Simulation summary

At the r2SCAN+rVV10 level, a short-circuited Pt(111)/Hf0.5Zr0.5O2(111)/Pt(111) capacitor with the film in the ferroelectric Pca2_1 phase (6 cation planes thick, ordered alloy, fcc Pt strained to fit the film, abrupt single-domain model, polarization counted from cubic fluorite, with 1/2 O removed and 1/2 N added for each outermost cation at its top interface, polarized away from the top interface, at the interface that the polarization points toward) (remark: not checked against measurements) shows an areal number density of film O to electrode Pt contacts of 6.6 per nm², a minimum d(O–Pt) across the interface (film O, electrode Pt) of 2.06 Å, a mean separation of film O and electrode Pt atoms in contact across the interface of 2.13 Å, an areal number density of film Hf to electrode Pt contacts of 13.3 per nm², a minimum d(Hf–Pt) across the interface (film Hf, electrode Pt) of 2.80 Å and a mean separation of film Hf and electrode Pt atoms in contact across the interface of 3.24 Å. At the r2SCAN+rVV10 level, a short-circuited stack of SrO-terminated SrRuO3(001) bottom electrode, tetragonal P4mm BaTiO3 (001) film and Pt(001) top electrode (17 cation planes thick, ending in TiO2, cubic perovskite SrRuO3 and fcc Pt strained to fit the film, abrupt single-domain model, polarized away from the top interface, at the interface that the polarization points away from) (remark: not checked against measurements) shows an areal number density of film O to electrode Pt contacts of 12.7 per nm², a minimum d(O–Pt) across the interface (film O, electrode Pt) of 2.11 Å, a mean separation of film O and electrode Pt atoms in contact across the interface of 2.11 Å, an areal number density of film Ti to electrode Pt contacts of 25.4 per nm², a minimum d(Ti–Pt) across the interface (film Ti, electrode Pt) of 2.93 Å and a mean separation of film Ti and electrode Pt atoms in contact across the interface of 2.93 Å.